Task: estimate the PBE+D3(BJ) result for a (11-20)-oriented Al3P2As surface in P3m1 (3.9 Å thick film).
Answer: calculated bandgap energy 2.17 eV

Task: estimate the DFT-LDA result for a (0001)-oriented alpha-rhombohedral B surface (8.3 Å thick film).
Answer: calculated bandgap energy 0.00 eV
Measurements on bulk B (β (rhombohedral), R-3m) find a band gap of 1.6 eV.

Task: estimate the RPBE result for SrLa2In in Fm-3m.
Answer: calculated bandgap energy 0.00 eV

Q: What does r2SCAN meta-GGA give for TiWTa2Ge4Si4 in C222?
A: The calculated bandgap energy is 0.00 eV.